## yttrium indium gallium nitride YInGaN₃ (P2₁), (001) face, 10.6 Å thick film
SCAN+rVV10 results
remark: doubtful: it includes the strain energy of another functional's geometry
E_surf: 1.68 J/m^2

## indium aluminum nitride In₂Al₃N₅ (C2), (100) face, 3.6 Å thick film
r²SCAN results
E_surf: 2.22 J/m^2

## cesium hydride CsH (P6₃/mmc), (10-10) face, 7.4 Å thick film
GGA-PBEsol results
E_surf: 0.18 J/m^2

## rhodium zinc germanide Rh₂ZnGe (P4/mmm), (110) face, 8.5 Å thick film
HSE results
remark: doubtful: it includes the strain energy of another functional's geometry
E_surf: 1.26 J/m^2

## intermetallic Mg₄HfAg₅(101) surface (P4/mmm), 12.5 Å thick film
MACE-MPA-0 (machine-learned potential) results
E_surf: 1.08 J/m^2

## palladium copper germanide Pd₈CuGe₂ (Immm), (001) face, 11.5 Å thick film
HSE results
remark: doubtful: it includes the strain energy of another functional's geometry
E_surf: 1.37 J/m^2

## rock-salt AgF(001) surface (Fm-3m), 12.2 Å thick film
GGA-PBEsol results
E_surf: 0.29 J/m^2

## intermetallic Rh₂CoCu₂Al₅(010) surface (Amm2), 8.3 Å thick film
MACE-MPA-0 (machine-learned potential) results
E_surf: 1.46 J/m^2

## Pb2CdSnTe4 (P4mm), (110) surface, 15.8 Å film
PET-OMAD-S (machine-learned potential) results
E_surf: 0.19 J/m^2

## iron silicide Fe₁₀Si (C2/m), (100) face, 14.9 Å thick film
HSE12 results
remark: doubtful: it includes the strain energy of another functional's geometry
E_surf: 1.89 J/m^2

## Co4Pd (R-3m), (11-20) surface, 6.3 Å film
GGA-PBEsol results
E_surf: 2.40 J/m^2

## Li3ClI2 (Imm2), (100) surface, 4.3 Å film
BEEF-vdW results
remark: doubtful: it includes the strain energy of another functional's geometry
E_surf: 0.15 J/m^2

## sodium silver chloride Na₂AgCl₃ (I4/mmm), (100) face, 7.8 Å thick film
GGA-PBEsol results
E_surf: 0.31 J/m^2

## intermetallic SrHg₂In₂(100) surface (I4/mmm), 4.6 Å thick film
SCAN+rVV10 results
remark: doubtful: it includes the strain energy of another functional's geometry
E_surf: 0.74 J/m^2

## barium bismuth sulfide Ba₂Bi₂S₅ (C2/m), (110) face, 9.7 Å thick film
HISS+SOC results
remark: doubtful: it includes the strain energy of another functional's geometry
E_surf: 0.30 J/m^2

## intermetallic Nb₃Ru(001) surface (Cmcm), 6.8 Å thick film
GGA-PBEsol results
E_surf: 2.68 J/m^2